DFT results

hafnium hydride (HfH3) [P6_3/mmc] by r2SCAN meta-GGA -> E_f -0.37 eV/atom